Simulation summary

Formula	Symmetry	Case	Theory	Remark	Result
Ti₂Nb	#139	(001) surface, thickness t = 13.1 Å	DFT-HSE06	-	electron work function 3.33 eV
Ag₂PO₄	#70	(001) surface, thickness t = 14.8 Å	DFT-HSE06	-	electronic DOS in a window of about ±0.2 eV centered on the Fermi energy 0.319 states/eV per atom
Hf₃Ru₂Ir	#123	-	DFT-r2SCAN	-	volume 17.0 A^3/atom
palladium metaarsenate	#162	(112̄0) surface, thickness t = 4.9 Å	DFT-PBEsol	-	EA 5.72 eV
Ti₂RhC	#166	-	SevenNet-0 (machine-learned potential)	-	Hill-averaged shear modulus GH 63.62 GPa; Hill Young's modulus EH 170.3 GPa; single-crystal elastic constant C11 262.5 GPa; single-crystal elastic constant C12 93.90 GPa; single-crystal elastic constant C13 143.6 GPa; single-crystal elastic constant C33 325.8 GPa
In₅AlP₅As	#6	mercury dopant on an indium site (HgIn) (site 1 of 5), on 1 of 20 sublattice sites	DFT-r2SCAN	-	unit cell dimension a 7.187 Å; b lattice parameter 4.141 Å; c 10.15 Å; mean dopant–neighbour distance over the 4 closest atoms 2.594 Å; relative change in volume per atom -0.149 %
SrRhZnIn	#160	-	DFT-PBEsol	without LO-TO splitting	top zone-centre optical mode 205 1/cm
TiNb2Ga4	I4/mmm	-	DFT-r2SCAN	-	volume 16.6 A^3/atom
spinel nickel germanate	-	tantalum dopant on a germanium site (TaGe), on 1 of 4 sublattice sites	DFT-PBEsol	-	total spin magnetic moment of the cell 15 μB; max. atomic spin moment ms 1.508 μB
Ge₂MnSe₄	#166	aluminum dopant on a manganese site (AlMn), on 1 of 4 sublattice sites	r²SCAN+rVV10	-	unit cell dimension a 3.710 Å; c 38.79 Å; mean dopant–neighbour distance over the 6 closest atoms 2.551 Å; relative change in volume per atom 0.528 %
YZn₂Ga₂	#139	(100) surface, thickness t = 6.1 Å	DFT-HSE06	-	theoretical E_gap 0.00 eV
Y₄IrSi₇	#187	middle pair	optB88-vdW	doubtful	electronic DOS in a window of about ±0.4 eV centered on the Fermi energy 0.363 states/eV per atom
La₂RuCo₃	#194	silver dopant on a ruthenium site (AgRu), on 1 of 6 sublattice sites	DFT-PBEsol	-	electronic DOS in a window of about ±0.4 eV centered on the Fermi energy 1.351 states/eV per atom
Ca₄GeTe₃Se₂	#1	-	revTPSS	doubtful: it includes the strain energy of another functional's geometry	enthalpy of mixing ΔH_mix from the I4 end members Ca₄GeSe₅ and Ca₄GeTe₅ 23.38 meV atom⁻¹
Sr4AuN2I	R-3m	neutral Au-on-I antisite, 32-atom cell	DFT-r2SCAN	-	average outward relaxation of the first-neighbor shell around the defect -0.044 Å; maximum host-atom displacement 0.045 Å
Mg₂Pd	#140	(101) surface, thickness t = 8.4 Å	r²SCAN+SOC	-	theoretical E_gap 0.00 eV